{"formula": "Ni2CuSb", "case": "(110) film, about 10 Å thick, with Ag for the outermost Cu", "xc": "r²SCAN", "electronic DOS in a window of about ±0.2 eV centered on the Fermi energy [states/eV per atom]": 0.601}
{"formula": "Ca₃Ge₂In₃Pd", "sg": "P6̄2m", "xc": "GGA-PBEsol", "compression modulus [GPa]": 62}
{"formula": "AgPd₈Te₂", "sg": "C2/m", "xc": "DFT-LDA", "electronic DOS in a window of about ±0.4 eV centered on the Fermi energy [states/eV per atom]": 0.551}
{"formula": "(0 0 1) HfPo surface", "sg": "Fm3̄m", "case": "8.9 Å film", "xc": "PBEsol+SOC", "calculated energy gap [eV]": 0.00}
{"formula": "LaIrSn", "sg": "P31m", "xc": "vdW-DF-cx", "electronic DOS in a window of about ±0.4 eV centered on the Fermi energy [states/eV per atom]": 0.591}
{"formula": "AgAuCr₂Pd₄", "sg": "I4/mmm", "xc": "optB88-vdW", "remark": "doubtful: it includes the strain energy of another functional's geometry", "E_f [eV/atom]": -0.02}
{"formula": "GeMg₄Rh₂Sn", "sg": "P6̄m2", "xc": "GGA-PBEsol", "remark": "without LO-TO splitting", "highest Γ-point phonon frequency [cm⁻¹]": 296}
{"formula": "Ta2W9Mo", "case": "(10-10) film, about 8 Å thick ({211} on the underlying cubic axes), with Co for the outermost W", "xc": "r²SCAN", "remark": "doubtful", "work function Φ [eV]": 4.22}